First-principles data

We ran r2SCAN + a Boltzmann size-effect model on Lu2Ni2Al (Immm) ((001) top surface, current along [100], single crystal with fully diffuse surfaces) (remark: not checked against measurements; its bulk resistivity comes from a calculation that missed its lab check) and found that its thin-film resistivity at 295 K and 5 nm thickness is 14.7 μΩ-cm, its thin-film resistivity at 295 K and 10 nm thickness is 12.6 μΩ-cm and its thin-film resistivity at 295 K and 20 nm thickness is 11.5 μΩ-cm.